Calculated properties

r2SCAN+rVV10 predicts that the reaction Hf(NMe2)4 → Hf(NMe2)3* + NMe2* (Hf(NMe2)4 = tetrakis(dimethylamido)hafnium) on OH-terminated amorphous Ta₂O₅ (4.7 OH nm⁻²) (lateral cell area: 1.27 nm²) (remark: crowded by its periodic images; one patch of a glass that a learned potential made; the slab has a lower form) has a transition-state Bader charge of the reacting Ta atom of 2.98 e, a transition-state Bader charge of the reacting O atom of -1.29 e, a transition-state Bader charge of the reacting Hf atom of 2.43 e and a transition-state Bader charge of the reacting N atom of -1.25 e.